* ScNi2B2 in I4/mmm: r²SCAN density 6.05 g/cm³, cohesive energy 5.75 eV/atom, states at Fermi level 0.601 per eV per atom
* monoclinic KNH₂ (potassium amide) in P2₁/m: r²SCAN density 1.75 g/cm³, energy above competing phases -101 meV/atom, cohesive energy 3.00 eV/atom; vs measured: density 1.62 g/cm³
* tetragonal PbF₄ (lead tetrafluoride) in I4/mmm: r2SCAN+rVV10 density 6.66 g/cm³, cohesive energy 3.40 eV/atom; vs measured: density 6.7 g/cm³, cohesive energy 3.02 eV per atom (heats of formation)
* LiScPtZn in F-43m: r²SCAN density 8.26 g/cm³, energy above competing phases 34 meV/atom, cohesive energy 3.92 eV/atom, states at Fermi level 0.89 per eV per atom
* monoclinic Ce₄Ni₁₅Al₅ in P2/m: r²SCAN density 7.60 g/cm³, energy above competing phases 20 meV/atom, cohesive energy 4.79 eV/atom, states at Fermi level 1.01 per eV per atom
* monoclinic La₃DyFe₄O₁₂ in Pm: r2SCAN+U density 6.88 g/cm³, energy above competing phases 12 meV/atom
* tetragonal RbFeBrCl₂ in I4/mcm: r²SCAN density 3.73 g/cm³, cohesive energy 3.34 eV/atom
* tetragonal Fe₅B₂P in I4/mcm: r²SCAN density 7.11 g/cm³, energy above competing phases -3 meV/atom, cohesive energy 5.18 eV/atom, states at Fermi level 0.57 per eV per atom